The removal of one surface atom as SiH2(g) on Si₀.₅Ge₀.₅(100)-(2×1) with one H per dimer atom, after adsorption of 0.8 HCl per nm² (1.23 nm² cell) was studied in rev-vdW-DF2//r²SCAN+rVV10 (remark: not checked against measurements; a rebuilt layer, which a real surface needn't reach; an upper bound; one random arrangement of the alloy), where its energy cost of removal at the easiest site found, with any ligands abstracted from the surface equals 4.34 eV. Within rev-vdW-DF2//r²SCAN+rVV10, the removal of one surface atom as Cu(g) on F adsorbed on clean Cu(110), coverage 22.3 nm⁻² (0.72 nm² cell) (remark: not checked against measurements; a rebuilt layer, which a real surface needn't reach; an upper bound) is found to have an energy cost of removal at the easiest site found, with any ligands abstracted from the surface of 3.64 eV. The removal of one surface atom as SiCl2(g) on (2×1)-reconstructed Si(100) with OH/H-capped dimers (one of each per dimer, every OH on the same side of the row) after OH→Cl exchange of 1.7 per nm² (1.18 nm² cell) was studied in rev-vdW-DF2//r²SCAN+rVV10 (remark: not checked against measurements; an upper bound), where its energy cost of removal at the easiest site found, with any ligands abstracted from the surface equals 5.39 eV. The removal of one surface atom as HfF4(g) on initially bare monoclinic HfO2(-111), after replacing 10.7 O per nm² by 2 F each (1.31 nm² cell) was studied in r²SCAN+rVV10 (remark: not checked against measurements; a rebuilt layer, which a real surface needn't reach; an upper bound), where its energy cost of removal at the easiest site found, with any ligands abstracted from the surface equals 3.48 eV. The removal of one surface atom as ZnF2(g) on rearranged form of amorphous InGaZnO4 with OH, after adsorbing 1.7 HF per nm² (1.16 nm² cell) was studied in rev-vdW-DF2//r²SCAN+rVV10 (remark: not checked against measurements; a rebuilt layer, which a real surface needn't reach; an upper bound; one patch of a glass that a learned potential made), where its energy cost of removal at the easiest site found, with any ligands abstracted from the surface equals 3.63 eV. Within rev-vdW-DF2//r²SCAN+rVV10, the removal of one surface atom as AlCl(g) on Cl adsorbed on clean Al(110), coverage 2.2 nm⁻² (0.90 nm² cell) (remark: not checked against measurements; an upper bound) is found to have an energy cost of removal at the easiest site found, with any ligands abstracted from the surface of 2.04 eV. Within HSE06//r²SCAN+rVV10, the removal of one surface atom as GeCl(g) on bare buckled-dimer Ge(100), p(2×2) cell, following HCl adsorption to 0.8 × 10¹⁴ molecules cm⁻² (1.28 nm² cell) (remark: not checked against measurements; an upper bound) is found to have an energy cost of removal at the easiest site found, with any ligands abstracted from the surface of 4.47 eV.